DFT (PBE) run on Ga2Al4AsPSb4 (P3m1) finished: mass per unit volume = 4.253 g/cm^3, ⟨d_NN⟩ = 2.561 Å, cell length a = 4.259 Å, c = 20.89 Å, average bond length from P to its 4 closest atoms = 2.505 Å, average bond length from As to its 4 closest atoms = 2.549 Å